Simulation summary

OH-terminated SiO2(101) (α-cristobalite, single silanols, 4.9 OH nm⁻²), etch step (*O)3SiBr + H2O(g) → (*O)2SiBr(OH) + *OH (H2O breaking the Si-O back bond), cell area 1.63 nm² by r2SCAN+rVV10 -> position of the slab's highest filled level prior to reaction, with the vacuum level set to zero -7.97 eV, slab conduction band minimum (CBM) including surface states, relative to vacuum, before reaction -1.59 eV, Δμz per cell (surface with adsorbed products − initial surface, z pointing out of the surface) 0.31 e Å
fluorine-terminated silicon (111) with one Si-F bond per top-layer atom, etch step (*Si)3SiF + NH3(g) → (*Si)3Si(NH2) + HF(g) (NH3 replacing F), cell area 1.15 nm² by r2SCAN+rVV10 (remark: its k-points omit Γ, so the gap may be too wide) -> position of the slab's highest filled level prior to reaction, with the vacuum level set to zero -6.83 eV, slab conduction band minimum (CBM) including surface states, relative to vacuum, before reaction -5.53 eV, highest occupied energy level of the slab relative to vacuum after the reaction step and removal of any gaseous product -6.27 eV, lowest unoccupied energy level of the slab relative to vacuum after the reaction step and removal of any gaseous product -4.96 eV